crystal, case, theory, remark, result
low-density non-crystalline InGaZnO4 (mass density 5.53 g/cm³), "Zn atom (neighbours O at 1.87, 1.91 and 1.92 Å; H at 1.76 Å; nearest metal Zn at 2.81 Å; 1.76 Å from the defect) at interstitial H (charge 0; as H on metal; nearest metals Zn at 1.7 Å, Zn at 1.8 Å, Ga at 2.6 Å, Ga at 3.3 Å and Zn at 3.3 Å)", LAK on r2SCAN geometries, a learned potential made the glass; this form is never the stable one in HSE06, net s spin on the atom (in its PAW sphere) -0.009 electrons; net p spin on the atom (in its PAW sphere) 0.005 electrons; net d spin on the atom (in its PAW sphere) 0.058 electrons
"methylated amorphous SiO2 (a model of SiOCH), with 2.8 Si-CH3 and 1.4 OH per nm²", "butyltrihydroxysilane adsorbed, 1.45 nm² cell", optB88-vdW//r2SCAN+rVV10, not checked against measurements; one patch of a glass that a learned potential made; the slab may have a lower form, molecular adsorption energy (negative if bound) -1.37 eV